Ag2NiCoF7 [Imma] by r²SCAN+U -> other spins edge below the valence band top 0.12 eV, other spins edge above the conduction band bottom 1.84 eV
Rb₂MgPaS₄ [P2/m, no. 10] by r²SCAN+rVV10 -> other spins edge below the valence band top 2.19 eV, other spins edge above the conduction band bottom 0.23 eV
LaTiOSe₂ [C2/m, no. 12] by DFT-r2SCAN -> other spins edge below the valence band top 0.20 eV, other spins edge above the conduction band bottom 0.05 eV
Cs3CePu2Se6 [C2/m] by r²SCAN+rVV10 -> other spins edge below the valence band top 1.63 eV, other spins edge above the conduction band bottom 0.75 eV
Rb4U3S10 [Cmmm] by r²SCAN+rVV10 -> other spins edge below the valence band top 0.03 eV, other spins edge above the conduction band bottom 0.02 eV
SrRhF₆ [P-1, no. 2] by DFT-r2SCAN -> other spins edge below the valence band top 0.28 eV, other spins edge above the conduction band bottom 2.16 eV
Mn(CO₃)(O₂) [P1, no. 1] by r²SCAN+U+rVV10 -> other spins edge below the valence band top 1.07 eV, other spins edge above the conduction band bottom 2.94 eV
CaRh₂RuO₆ [R3, no. 146] by DFT-r2SCAN -> other spins edge below the valence band top 0.34 eV, other spins edge above the conduction band bottom 0.60 eV